[r2SCAN meta-GGA] RbPdIO6 [#149]: hole eff. mass (ab plane) = 4.7 mₑ, m*h,∥c = 45 mₑ